{"formula": "MgAl₂SnO₆", "sg": "P3̄m1", "case": "under biaxial strain of -3% in the (0001) plane", "xc": "PBE+D3(BJ)", "a-axis lattice constant [Å]": 3.007, "cell parameter along the c axis [Å]": 14.04, "theoretical density [g/cc]": 4.426, "average nearest-neighbour interatomic distance [Å]": 1.871, "minimum distance from Mg to its nearest neighbors [Å]": 2.067, "distance from Mg to its farthest first-shell neighbor [Å]": 2.067}
{"formula": "KLaTi₂O₆", "sg": "I4̄2m", "case": "-1% [001] uniaxial strain", "xc": "DFT-PBEsol", "a-axis lattice constant [Å]": 5.483, "cell parameter along the c axis [Å]": 7.773, "theoretical density [g/cc]": 5.256, "average nearest-neighbour interatomic distance [Å]": 2.074, "minimum distance from O to its nearest neighbors [Å]": 1.943, "distance from O to its farthest first-shell neighbor [Å]": 1.959}
{"formula": "SrCu₂Sb₂", "sg": "P4̄m2", "xc": "DFT-PBE", "a-axis lattice constant [Å]": 3.860, "cell parameter along the c axis [Å]": 8.428, "theoretical density [g/cc]": 6.060, "average nearest-neighbour interatomic distance [Å]": 2.772}
{"formula": "Ba₂BiTaO₆", "sg": "Pmm2", "case": "+2% [001] uniaxial strain", "xc": "DFT-PBE", "a-axis lattice constant [Å]": 4.057, "cell parameter along the b axis [Å]": 7.981, "cell parameter along the c axis [Å]": 5.683, "theoretical density [g/cc]": 6.863, "average nearest-neighbour interatomic distance [Å]": 2.139, "minimum distance from Bi to its nearest neighbors [Å]": 2.213}
{"formula": "Ta₂NbSbO₁₀", "sg": "Pm", "xc": "DFT-PBE", "a-axis lattice constant [Å]": 3.893, "cell parameter along the b axis [Å]": 3.877, "cell parameter along the c axis [Å]": 13.13, "theoretical density [g/cc]": 6.171, "average nearest-neighbour interatomic distance [Å]": 1.920, "lattice angle β of the conventional cell [deg]": 90.04}
{"formula": "SrMgCuSb₂", "sg": "P3m1", "xc": "DFT-PBEsol", "a-axis lattice constant [Å]": 4.438, "cell parameter along the c axis [Å]": 7.838, "theoretical density [g/cc]": 5.203, "average nearest-neighbour interatomic distance [Å]": 2.838}
{"formula": "InAlPAs", "sg": "Pmm2", "xc": "DFT-PBEsol", "a-axis lattice constant [Å]": 4.067, "cell parameter along the b axis [Å]": 4.093, "cell parameter along the c axis [Å]": 5.773, "theoretical density [g/cc]": 4.280, "average nearest-neighbour interatomic distance [Å]": 2.451, "minimum distance from P to its nearest neighbors [Å]": 2.400}
{"formula": "Fe", "sg": "I4/mmm", "case": "under biaxial strain of -2.4% in the (110) plane", "lab value": "unstrained Fe (Im-3m): density = 7.9 g/cm³ (99.95% pure)", "xc": "DFT-PBE", "a-axis lattice constant [Å]": 2.421, "cell parameter along the c axis [Å]": 3.592, "theoretical density [g/cc]": 8.819, "average nearest-neighbour interatomic distance [Å]": 2.421, "minimum distance from Fe to its nearest neighbors [Å]": 2.421, "distance from Fe to its farthest first-shell neighbor [Å]": 2.510}
{"formula": "Cu₂ZnSnSSe₃", "sg": "Cm", "case": "under biaxial strain of +2% in the (001) plane", "xc": "DFT-PBEsol", "a-axis lattice constant [Å]": 8.036, "cell parameter along the b axis [Å]": 8.090, "cell parameter along the c axis [Å]": 6.766, "theoretical density [g/cc]": 5.435, "average nearest-neighbour interatomic distance [Å]": 2.357, "minimum distance from Sn to its nearest neighbors [Å]": 2.489}
{"formula": "beta-LiAsSe₂", "xc": "DFT-PBE", "a-axis lattice constant [Å]": 12.56, "cell parameter along the b axis [Å]": 5.546, "cell parameter along the c axis [Å]": 5.639, "theoretical density [g/cc]": 4.396, "average nearest-neighbour interatomic distance [Å]": 2.497, "lattice angle β of the conventional cell [deg]": 112.7}
{"formula": "Ba₂MnNiO₆", "sg": "P4/mmm", "case": "-0.5% [110] uniaxial strain", "xc": "DFT-PBE", "a-axis lattice constant [Å]": 3.917, "cell parameter along the c axis [Å]": 8.102, "theoretical density [g/cc]": 6.468, "average nearest-neighbour interatomic distance [Å]": 2.105, "minimum distance from O to its nearest neighbors [Å]": 1.907, "distance from O to its farthest first-shell neighbor [Å]": 1.959}
{"formula": "SnGeBi₂Te₅", "sg": "P1", "xc": "DFT-PBEsol", "a-axis lattice constant [Å]": 6.185, "cell parameter along the b axis [Å]": 7.446, "cell parameter along the c axis [Å]": 7.539, "theoretical density [g/cc]": 7.123, "average nearest-neighbour interatomic distance [Å]": 2.937}